ScAsTe in #62, (210) slab
functional: r2SCAN+rVV10
surface energy γ: 0.9 J m-2

Ni2FeSbO6 in R3
functional: r2SCAN
largest atomic magnetic moment: 3.85 μ_B
magnetisation μ0M: 0.00 T
energy gain of the FM state over the most stable alternative spin configuration: -47 meV per magnetic atom